Sc3MgN (Pm-3m, No. 221) / isotropic Eliashberg theory in PBEsol / isotropic Migdal–Eliashberg critical temperature: 1.2 K
HfW7 (P4/mmm, No. 123) / isotropic Eliashberg theory in r2SCAN / isotropic Migdal–Eliashberg critical temperature: 0.0 K
Ca2Au7Al3 (P2/m) / isotropic Eliashberg theory in r2SCAN / isotropic Migdal–Eliashberg critical temperature: 2.5 K
Zr9TiIn2 (P4/mmm, No. 123) / isotropic Eliashberg theory in r2SCAN / isotropic Migdal–Eliashberg critical temperature: 4.0 K
ScNiCu (Pnma), spin-orbit: if heavy / isotropic Eliashberg theory in r2SCAN / isotropic Migdal–Eliashberg critical temperature: 0.0 K
ZrNbC2 (C2/m, No. 12), spin-orbit: if heavy / isotropic Eliashberg theory in r2SCAN / isotropic Migdal–Eliashberg critical temperature: 5.8 K
CaF2-type cobalt disilicide / isotropic Eliashberg theory in r2SCAN / isotropic Migdal–Eliashberg critical temperature: 0.4 K [measured: superconducting temperature 1.4 K (CaF2 type, solid rods, approximate value)]
Ru2GeP (P2_1/c, No. 14) / isotropic Eliashberg theory in r2SCAN / isotropic Migdal–Eliashberg critical temperature: 0.0 K
Zr3SiC2 (P6_3/mmc, No. 194) / isotropic Eliashberg theory in r2SCAN / isotropic Migdal–Eliashberg critical temperature: 1.9 K
La5SbTe4 (I4/m), spin-orbit: if heavy / Eliashberg theory (on r2SCAN's linear response, with PBEsol's spin-orbit correction) / isotropic Migdal–Eliashberg critical temperature: 0.0 K / anisotropic Eliashberg Tc (r2SCAN, with any spin-orbit correction): 0.0 K / electron-phonon interaction constant λ: 0.35 / logarithmic average phonon frequency ω_log in r2SCAN, including any spin-orbit correction: 10.1 meV / Sommerfeld constant from r2SCAN with any spin-orbit coupling correction included: 19.80 mJ/(mol K²) / electron–phonon coupling constant times mean square phonon energy (r2SCAN, including any spin–orbit correction): 45 meV²
Sc3ZrN4 (Cmmm, No. 65) / isotropic Eliashberg theory in r2SCAN / isotropic Migdal–Eliashberg critical temperature: 0.0 K
Sc2BiS (R-3m) / isotropic Eliashberg theory in r2SCAN / isotropic Migdal–Eliashberg critical temperature: 1.3 K